crystal, space group, case, theory, remark, result
Sr3P14, P2_1/c, n-type carriers, HSE06 + spin-orbit coupling, -, highest power factor over relaxation time (300 K) 19 ×10¹⁰ W/(m K² s); highest power factor over relaxation time (600 K) 33 ×10¹⁰ W/(m K² s); highest power factor over relaxation time (900 K) 39 ×10¹⁰ W/(m K² s)
V4O7F5, P1, -, r2SCAN+U, -, volume 12 Å³ per atom
InGaF4, C2/c, hole-type charge carriers, HSE06 + spin-orbit coupling, -, Seebeck coefficient at 300 K (doping 1e+18 per cm³) 550 μV/K; Seebeck coefficient at 300 K (doping 1e+19 per cm³) 353 μV/K; Seebeck coefficient at 300 K (doping 1e+20 per cm³) 169 μV/K; Seebeck coefficient at 300 K (doping 1e+21 per cm³) 33 μV/K
Ba2ZrTiO6, Fm-3m, -, DFT-r2SCAN, -, mean linear thermal expansion at 300 K 11.2 ppm/K; mean linear thermal expansion from 300 to 1000 K 12.3 ppm/K; fully quasi harmonic thermal expansion at 300 K 12.3 ppm/K; mean Gruneisen parameter at 300 K 2.27; thermal pressure at 300 K 5.6 MPa/K; zero point swelling 0.67 % of volume
MgScRhO4, Imma, -, DFT-r2SCAN, -, electron Frohlich coupling 1.53; electron polaron binding 104 meV; electron polaron mass 0.91 m_e; hole Frohlich coupling 2.51; hole polaron binding 175 meV; hole polaron mass 3.0 m_e
Bi2MgTe4, R-3m, -, HSE06 + spin-orbit coupling, -, "undoped conductivity over relaxation time (a, 300 K) 0.0022 ×10¹⁸ per Ω m s; undoped conductivity over relaxation time (a, 600 K) 0.15 ×10¹⁸ per Ω m s; undoped conductivity over relaxation time (a, 900 K) 0.79 ×10¹⁸ per Ω m s; undoped conductivity over relaxation time (c, 300 K) 0.00051 ×10¹⁸ per Ω m s; undoped conductivity over relaxation time (c, 600 K) 0.024 ×10¹⁸ per Ω m s; undoped conductivity over relaxation time (c, 900 K) 0.11 ×10¹⁸ per Ω m s"
BaAl2Si2, I4/mmm, -, r2SCAN + spin-orbit coupling, "The undoped crystal's own electrons and holes change the coefficient by 10 μV/K or more up to 10²¹ per cm³ at 300 K, up to 10²¹ at 600 K and up to 10²¹ at 900 K, and the second set's often at heavier doping and lower temperature too. Those values hang on the overlap, and on giving electrons and holes the same relaxation time. r2SCAN can close a real gap. HSE06 gives these bands no gap", undoped carriers of each sign (300 K) 1.1e+21 per cm³; undoped carriers of each sign (600 K) 1.1e+21 per cm³; undoped carriers of each sign (900 K) 1.1e+21 per cm³
AgAuF6, P312, -, DFT-r2SCAN, -, largest longitudinal e 0.08 C/m²; largest longitudinal d 9.9 pC/N; largest shear d 21.5 pC/N; size of hydrostatic d 0.0 pC/N; largest longitudinal g 104 mV m/N; largest thickness coupling k2 0.1 %